Computed values

At the r2SCAN+rVV10 level, C$_5$H$_8$AgBrN$_2$ (#12) shows an effective hole mass parallel to b of 0.55 m₀, a hole mass along an axis tilted 18° from [10−1] of 2.5 m₀ and a hole mass along an axis tilted 18° from [101] of 8.8 m₀. At the r2SCAN+U level, Rb2CoPdO4 (Amm2) shows an effective mass of holes in the a direction of 2.3 m₀. At the r2SCAN+rVV10 level, CsRbPtTe$_2$ (#44) shows an effective hole mass parallel to b of 0.78 m₀, an effective mass of holes in the a direction of 0.87 m₀ and a c-axis hole effective mass of 4.0 m₀. At the DFT (r2SCAN) level, Sr3Sn2O7 (Cmcm) shows an effective hole mass parallel to b of 3.2 m₀, a c-axis hole effective mass of 5.9 m₀ and an effective mass of holes in the a direction of 30 m₀. At the DFT (r2SCAN) level, Sr3ScAl2O8 (C2/c) shows a c-axis hole effective mass of 1.5 m₀, an effective hole mass parallel to b of 1.6 m₀ and an effective mass of holes normal to the (100) plane of 15 m₀. At the r2SCAN+rVV10 level, C$_2$H$_{12}$BI$_3$N$_2$ (#11) shows a c-axis hole effective mass of 0.10 m₀ and an effective hole mass parallel to b of 19 m₀. At the DFT (r2SCAN) level, NpB$_{12}$H$_{12}$ (#1) shows an effective mass of holes in the a direction of 42 m₀. At the r2SCAN+rVV10 level, YBrCl$_2$ (#12) shows a hole mass along an axis tilted 5° from [101] of 0.85 m₀, an effective hole mass parallel to b of 3.1 m₀ and a hole effective mass along [10−1] of 5.4 m₀. At the r2SCAN+rVV10 level, PtSeS (#166) shows a m* of holes parallel to the (001) plane of 0.84 m₀ and a c-axis hole effective mass of 1.5 m₀. At the r2SCAN+rVV10 level, C$_{12}$H$_5$Cl$_2$N$_5$O$_7$ (#2) shows a hole mass along an axis tilted 7° from [01−1] of 4.2 m₀, a hole effective mass m$_h$* at 15° from the (100) normal of 30 m₀ and a hole mass along an axis tilted 27° from [011] of 48 m₀. According to r2SCAN+rVV10, Cs2NbNiS4 (Fddd) has an effective mass of holes in the a direction of 12 m₀ and a c-axis hole effective mass of 34 m₀. At the r2SCAN+rVV10 level, SrSnSeS (#25) shows an effective hole mass parallel to b of 0.093 m₀, a c-axis hole effective mass of 0.23 m₀ and an effective mass of holes in the a direction of 0.28 m₀. At the r2SCAN+U level, TlNiGaO$_4$ (#74) shows an effective mass of holes in the a direction of 0.90 m₀, an effective hole mass parallel to b of 15 m₀ and a c-axis hole effective mass of 28 m₀. According to DFT (r2SCAN), K$_2$ScCrS$_4$ (#10) has an effective hole mass parallel to b of 0.94 m₀, an effective hole mass along a direction 2° from the a axis of 0.97 m₀ and a valence-band hole effective mass at an angle of 2° to the reciprocal axis c* of 6.2 m₀. At the DFT (r2SCAN) level, K$_4$Mo$_3$O$_7$(O$_2$)$_4$·2H$_2$O (#2) shows an effective mass of holes in the a direction of 7.5 m₀. At the DFT (r2SCAN) level, Zn2SnF6 (P-31m) shows a m* of holes parallel to the (001) plane of 1.3 m₀ and a c-axis hole effective mass of 1.1 m₀. At the r2SCAN+rVV10 level, C$_5$H$_5$F$_5$O$_2$Zn (#2) shows a hole mass along an axis tilted 7° from [11−1] of 4.0 m₀ and a hole mass along an axis tilted 3° from [1−11] of 22 m₀. According to DFT (r2SCAN), Ca$_3$ZnO$_4$ (#65) has a c-axis hole effective mass of 0.95 m₀, an effective mass of holes in the a direction of 1.8 m₀ and an effective hole mass parallel to b of 11 m₀. At the r2SCAN+rVV10 level, CsBaNbS$_4$ (#11) shows an effective hole mass parallel to b of 0.72 m₀, an effective hole mass along a direction 6° from the a axis of 4.2 m₀ and a valence-band hole effective mass at an angle of 6° to the reciprocal axis c* of 30 m₀. According to r2SCAN+U+rVV10, CsRbFeBr$_4$ (#2) has a hole effective mass m$_h$* at 18° from [010] of 26 m₀. At the DFT (r2SCAN) level, RbHgClF2 (P4/mmm) shows a m* of holes parallel to the (001) plane of 1.4 m₀ and a c-axis hole effective mass of 0.34 m₀. At the DFT (r2SCAN) level, RbIrCdH$_6$ (#149) shows a m* of holes parallel to the (001) plane of 1.5 m₀ and a c-axis hole effective mass of 5.4 m₀. At the r2SCAN+rVV10 level, C15H14N2OSe (P-1) shows a valence-band hole effective mass at an angle of 14° to the reciprocal axis c* of 4.1 m₀, an effective hole mass along a direction 15° from the a axis of 10 m₀ and a hole effective mass m$_h$* at 8° from [010] of 22 m₀. At the DFT (r2SCAN) level, RuSeS (Pmn21) shows an effective hole mass parallel to b of 0.69 m₀, a c-axis hole effective mass of 1.1 m₀ and an effective mass of holes in the a direction of 2.0 m₀. At the r2SCAN+rVV10 level, Sb3AsSe6 (P21/m) shows an effective hole mass parallel to b of 0.26 m₀, an effective hole mass along a direction 4° from the a axis of 0.52 m₀ and a valence-band hole effective mass at an angle of 4° to the reciprocal axis c* of 3.0 m₀. At the DFT (r2SCAN) level, Ba$_2$Mg$_{12}$Ge$_7$ (#147) shows a m* of holes parallel to the (001) plane of 1.3 m₀ and a c-axis hole effective mass of 0.20 m₀. At the DFT (r2SCAN) level, Tl$_2$Cu$_2$HfS$_4$ (#12) shows an effective hole mass parallel to b of 0.48 m₀, an effective mass of holes in the a direction of 1.7 m₀ and an effective mass of holes along c* of 46 m₀. At the DFT (r2SCAN) level, TlBiP$_2$S$_6$ (#4) shows a hole effective mass m$_h$* at 2° from the (100) normal of 0.87 m₀, a hole effective mass at 2° from the c axis of 4.7 m₀ and an effective hole mass parallel to b of 5.0 m₀. At the DFT (r2SCAN) level, CsK$_3$Cd$_2$Pb$_2$ (#6) shows a hole mass along an axis tilted 15° from [10−1] of 0.62 m₀, an effective hole mass parallel to b of 1.9 m₀ and a hole mass along an axis tilted 18° from [101] of 4.8 m₀. According to r2SCAN+U, In2CrVO6 (R3) has a m* of holes parallel to the (001) plane of 7.2 m₀ and a c-axis hole effective mass of 7.5 m₀. According to r2SCAN+rVV10, Tl$_2$CdCl$_4$ (#55) has an effective mass of holes in the a direction of 1.0 m₀, a c-axis hole effective mass of 1.1 m₀ and an effective hole mass parallel to b of 11 m₀. At the DFT (r2SCAN) level, GdSF (#129) shows a m* of holes parallel to the (001) plane of 0.52 m₀ and a c-axis hole effective mass of 6.3 m₀.